According to LDA, ScAl3O6 (P-3m1) has a theoretical band gap of 4.06 eV.